[r²SCAN+rVV10] hydrogenated amorphous carbon (a-C:H) with 36% H (modelled as C96H54), reaction C=C + HBr → C(Br)-CH of one molecule with one C=C bond, at one 1.34 Å bond picked as typical, with the attacked C bonded to 1 H and 2 C, and the double bond's other C to 3 C at angles of 114° and 123° to the bond, with the molecule beside it, before it reacts (remark: the glass is a bond-switching model; other bonds change too; the molecule is no longer intact at the start): distance from the attacked C to the double bond's other C = 1.51 Å, distance between the attacked C and the Br of the molecule = 3.96 Å, distance between the Br of the molecule and the transferred H = 2.29 Å, distance from the double bond's other C to the transferred H = 1.10 Å